Computed values

Compound & Space group & System & Functional & Remark & Result \\
\hline
initially clean (100) surface of VN after 3.0 N per nm² have each been replaced by 3 Cl & - & reaction N(surface) + 3 HCl(g) → 3 Cl(surface) + NH3(g), 0.67 nm² cell & RPBE//r2SCAN+rVV10 & not checked against measurements; a rebuilt layer, which a real surface needn't reach; its electronic state is in doubt & integral reaction energy at this coverage, averaged from zero coverage -1.44 eV; average reaction energy from 1.5 per nm² to this coverage -1.17 eV \\
monoclinic HfO2 & - & Nb–F defect pair (Nb_Hf–F_O), charge -1, spin 1/2, on the O site with 3 Hf at a mean 2.08 Å, about C1 symmetry, nucleus: Hf with 6 O at 2.04 to 2.20 Å and 1 F at 2.22 Å, 3.58 Å from the atom with the most spin & r2SCAN on HSE06 geometries & hardly checked against measurements for such a metal; this charge is never the stable one; the isotropic part lacks core polarization & Hf-177 isotropic HFCC 6.79 MHz; dipolar ¹⁷⁷Hf hyperfine coupling constant T (A∥ = a_iso + 2T) 0.23 MHz \\
one O atom on a free-standing graphene sheet bearing a Stone–Wales defect & - & where it lands & r2SCAN+rVV10 & bonds of the sheet break open & distance to the membrane center plane 1.27 Å; atoms-in-molecules (Bader) charge of the oxygen atom -1.15 e; PAW-sphere magnetic moment of O 0.00 μB; shortest guest–sheet O–C distance 1.38 Å; maximum atomic displacement in the sheet 0.83 Å; net magnetic moment 0.00 μB \\
pristine AlAs(001) c(4×4)β & - & reaction H2(g) → H* + H* (dissociative adsorption) at the two atoms of one dimer (bare As and bare As), the dimer is the middle one of its block, 1.28 nm² cell & RPBE//r2SCAN+rVV10 & not checked against measurements & adsorption energy before reaction (negative if bound) 0.03 eV \\
hydrogenated amorphous silicon (a-Si:H) containing 10% hydrogen (H12Si108 supercell) & - & reaction Si-Si + H2S → Si-SH + H-Si of one molecule with one Si-Si bond, at one 2.41 Å bond picked as typical, with the attacked Si bonded to 4 Si, and the leaving Si to 4 Si at angles of 90°, 107° and 118° to the bond, before the molecule comes & r2SCAN+rVV10 & a learned potential made the glass & Bader charge on Si at the site of attack 0.05 e; Bader charge on the leaving Si atom -0.01 e \\
vacuum-separated ZrO2 (001) slab containing 6 cation planes and constructed from the tetragonal structure (space group P42/nmc) & - & indexed on a 3.6 × 3.6 × 5.2 Å cell, with 2 × (O added as a peroxide) on each face per 26 Å² cell & LDA on r2SCAN+rVV10 geometries & not checked against measurements; the bare film is only metastable & reaction energy per O added to the bare film as a peroxide from O2 (negative if favourable) -0.171 eV \\
polar orthorhombic (Pca21) HfO2 with Al on 6.25% of the cation sites and W on 3.12% of the cation sites & - & stress-free, one quasi-random Hf29Al2WO64 cell, single domain, axis 1 the long one and 3 along the polarization as counted from fluorite & DFT (LDA) & not checked against measurements & elastic stiffness coefficient c11 (Voigt notation) 383 GPa; elastic stiffness coefficient c22 (Voigt notation) 404 GPa; elastic stiffness coefficient c33 (Voigt notation) 399 GPa; elastic stiffness coefficient c23 (Voigt notation) 136 GPa; elastic stiffness coefficient c13 (Voigt notation) 117 GPa; elastic stiffness coefficient c12 (Voigt notation) 148 GPa \\
GeO2 glass & - & one HF molecule, at one cell's lowest site, centred 2.54 Å from the nearest atom of the undisturbed glass, closest contact H to O 1.59 Å, at rest & r2SCAN+rVV10 & a learned potential made the glass & harmonic vibrational frequency of the guest's highest mode with the glass atoms frozen 3160 cm⁻¹; harmonic vibrational frequency of the guest's 2nd highest mode with the glass atoms frozen 970 cm⁻¹; harmonic vibrational frequency of the guest's 3rd highest mode with the glass atoms frozen 700 cm⁻¹; 4th highest harmonic frequency of the guest (host atoms fixed) 240 cm⁻¹; 5th highest harmonic frequency of the guest (host atoms fixed) 170 cm⁻¹; 6th highest harmonic frequency of the guest (host atoms fixed) 150 cm⁻¹ \\
reaction Ru(C6H6)(chd)* → Ru(C6H6)* + chd* on Al/Ru-terminated RuAl(110) & - & chd: 1,3-cyclohexadiene & harmonic transition-state theory on RPBE//rev-vdW-DF2 & the path may rise further; only an estimate, as no saddle converged & common logarithm of the rate constant of the back reaction in s⁻¹ per site, at 300 °C and unit coverages -19.6; log10 of the reactive uptake coefficient per gas-surface collision at T = 300 °C -23.9 \\
zinc-blende AlP & F-43m, cubic & Al-site La, neutral, 1e20 defects/cm³ & HSE06 (partly with r2SCAN force constants) + T-matrix and Boltzmann transport & the same calculation in r2SCAN missed its lab check; from a small supercell, whose images affect the defect strongly & κ_lat(200 K) 47.9 W/(m K); κ_lat(400 K) 31.7 W/(m K); κ_lat(600 K) 23.6 W/(m K) \\
Co & P63/mmc, hexagonal & free-standing [10-10] NW (diameter 1.19 nm), 46 atoms per repeat & RPBE on rescaled PBEsol geometries & not checked against measurements & energy per atom relative to the bulk crystal at 0 K 0.515 eV per atom; excess energy per unit nominal surface area at 0 K 2.27 J m-2 \\
the gas-phase dissociative electron attachment e⁻ + Nb(O)HEt2 → Nb(O)HEt + C2H5⁻ & - & - & PBE0-D3(BJ)//ωB97X-D3(BJ) & not checked against measurements & thermodynamic energy threshold E_thr at 0 K 3.15 eV \\
Si0.5Ge0.5(100) surface with OH on the dimer Si and H on the dimer Ge, in a zigzag pattern along each row & - & band of the antisymmetric Hf-Cl stretch of Cl bonded to Hf (mixed with the motion of the slab's own bonds; 2 modes per cell) at the reacting site after the step O-H* + HfCl4 → O-HfCl3* + HCl, 1.2 nm² cell & rev-vdW-DF2 & one random arrangement of the alloy; the product may have lower forms & average length of the stretching bonds 2.328 Å \\
interstitial Cl in amorphous Ga-Zn oxide (Ga:Zn = 2:1) & - & at a site where it rests at charge -1 as a chloride ion, with Cl bonded to Ga at 2.21 Å, Fermi level at the conduction band minimum, against ½Cl2 & HISS & a learned potential made the glass; not checked against measurements; one site in one model & formation energy in charge state -1 -2.36 eV \\
amorphous Ga-Zn oxide (Ga:Zn = 1:2) & - & O atom (bonded to 4 Zn; 3.76 Å from the defect) at an O vacancy holding one H (charge +1; as H on metal; the missing O was bonded to 1 Ga and 2 Zn; nearest metals Ga at 1.8 Å, Zn at 1.9 Å, Zn at 2.4 Å, Zn at 3.3 Å and Zn at 3.4 Å) & LAK on r2SCAN geometries & such values missed their lab check; a learned potential made the glass & C_Q (e²qQ/h) of ¹⁷O 4.04 MHz \\
one fluorine atom introduced into the amorphous Ru70Ta30 structure & - & in one cell, at the highest saddle of the easiest endless path, with nearby atoms Ta 2.04, Ta 2.06, Ru 2.24 Å away & DFT (r2SCAN) & a learned potential made the glass & atoms-in-molecules (AIM) net charge on the F atom -0.82 e; partial atomic volume Ω_F (rough estimate) 11.6 Å^3; max. host atom displacement (Ta moves most) 0.54 Å \\
one V atom on free-standing monolayer 1T-PtS2 with one S vacancy in the upper face & - & - & HSE06+rVV10 on r2SCAN+rVV10 geometries & not checked against measurements; a trap on the path costs more to leave; from below, a trap on the path costs more to leave & crossing barrier from the upper face to the lower face, with the landed adatom as initial state 1.70 eV; through-layer migration barrier for an atom landing on the lower face, relative to its landing site 1.67 eV \\
Al8SbAs7 & F-43m & Ca on Al's site, an ordered alloy, on the 16e site with 4 As neighbours at a mean 2.48 Å & r2SCAN with HSE06 band edges & this method missed its lab check & maximum stable charge state, q_max 0.00 e; lower limit of the stable charge states -1 e \\
Si on Mo's site in a stack of monoclinic HfO2(010) between Mo(110) electrodes & - & in the electrode's outer plane at interface 1, at a site bonded to 10 Mo + 1 O, 9.4×10¹³ per cm² & DFT (r2SCAN) & one site in one model; not checked against measurements & formation energy at the electrode's Fermi level (against Si and bcc Mo) -0.40 eV \\
In-Ga-O in the amorphous phase (In:Ga at. ratio 1:2) & - & O atom (bonded to 3 In; 2.54 Å from the defect) at interstitial H (charge -1; as H on metal; nearest metals Ga at 1.8 Å, In at 2.1 Å, In at 2.4 Å, In at 3.3 Å and Ga at 3.5 Å) & DFT (r2SCAN) & not checked against measurements; a learned potential made the glass; usually not the lowest form at this charge; includes a lasting rearrangement of the glass; without the cell's charged background, about 0.2 eV higher per unit of positive charge; with the core hole its sign may differ & O 1s binding energy shift in the initial-state approximation, relative to the O mean in the pristine film -0.30 eV; change in the atom's initial-state O 1s binding energy on introducing the defect -0.48 eV \\
individual Na atom on an uncovered TiN(100) substrate & - & - & transition-state theory on r2SCAN+rVV10 & this method missed its lab check on barriers; the program warned about an electronic state; only a scale, as the barrier is under 3 kT & Γ_hop per path in the easiest direction at 250 °C 1.1e+11 s⁻¹; Γ_hop per path in the easiest direction at 400 °C 2.1e+11 s⁻¹ \\
a bilayer of MoSiGeN4 (N-Si-N-Mo-N-Ge-N from the bottom) on MoSiGeN4 (N-Ge-N-Mo-N-Si-N from the bottom) in AbBcBbA CbBaBbC stacking & - & sites lettered from the bottom, anions in capitals & r2SCAN+rVV10 & not checked against measurements & E_VBM(Γ) − E_vac (top side) -5.785 eV; fraction of the VBM probability density in layer 1 from the bottom 50 %; fraction of the VBM probability density in layer 2 from the bottom 50 %; K-valley conduction band edge E_c relative to the vacuum level on the upper side -4.335 eV; CBM weight on layer 1 from the bottom 50 %; CBM weight on layer 2 from the bottom 50 % \\
HBr-adsorbed Si(100) (θ = 6.8 HBr/nm², clean starting surface: p(2×2), buckled dimers) & - & 1.18 nm² cell & r2SCAN+rVV10 & a rebuilt layer, which a real surface needn't reach & mean Br-Si bond length for added Br bonded to 1 Si 2.220 Å \\
Si2N2O & Cmc21, orthorhombic & Si-site vanadium, charge -2, spin 3/2, about C1 symmetry, nucleus: Si with 1 O at 1.64 Å and 3 N at 1.65 to 1.75 Å, 3.1 Å from the atom with the most spin & PBEsol on HSE06 geometries & the isotropic part lacks core polarization & Fermi-contact hyperfine coupling a for silicon-29 -12.2 MHz; anisotropic ²⁹Si hyperfine constant b (A∥ = a + 2b) -0.54 MHz \\